Computed values

compound; space group; theory; atomic volume [Å³ per atom]
tetragonal FrLiWO4; No. 82; r2SCAN+U; 21.4